Crystal; Space group; Functional; Result; measured
double perovskite TaInCa2O6; -; DFT-r2SCAN; "lattice contribution to the thermal conductivity along a at room temperature (Boltzmann transport, r2SCAN functional) 4.97 W/m·K; lattice thermal conductivity along the b axis at room temperature (BTE, r2SCAN) 4.71 W/m·K; κph ∥ c (300 K, BTE, r2SCAN) 5.28 W/m·K; phonon mean free path at 50% cumulative lattice thermal conductivity at room temperature (BTE, r2SCAN) 36.5 nm; isotopically pure average lattice thermal conductivity at room temperature (r2SCAN, BTE) 5.01 W/m·K; r2SCAN BTE 4ph share of heat-carrying phonon scattering at room temperature 9.8 %"; -
HgP; R-3m; r²SCANh, of the electrons alone, at long wavelengths; "n_max − n_min 1.036; index of refraction (n) 4.332"; -
zinc-blende cobaltous oxide; -; PBEsol+DMFT at 600 K with no U on the anions, paramagnetic, at long wavelengths; DMFT refractive index n in the long-wavelength limit 1.996; CoO (B1, Fm-3m): refractive index = 2.33 (at 589 nm)
thallium tantalum selenide(310) surface; I-43m; r²SCAN+rVV10; surface energy per unit area 0.37 J m⁻²; -